compound	theory	remark	density (d) [g cm⁻³]	Young modulus [GPa]	mean cationic coordination number ⟨CN⟩	mean nearest-neighbour bond distance [Å]	formation energy per atom (E_form) [eV atom⁻¹]
amorphous Sn50In29Mg21 oxide	r2SCAN+rVV10	a learned potential made the glass	6.160	130.163	5.671	2.095	-1.961